Computed values

Compound & Symmetry & Case & Functional & Result \\
\hline
Zr2Au2In & P4/mbm & (100) surface, ending in half a plane of In over Au & r²SCAN & outer atoms move out from slab middle (In) -0.14 Å \\
zinc nickel oxide (Zn2Ni11O13) & Immm, #71 & (0 1 1)-oriented surface, top layer half a layer of Ni, then O, Ni, O, Zn, O, Ni, O, Ni, O, Ni, O and Ni & r2SCAN+U & outer atoms move out from slab middle (Ni) -0.10 Å \\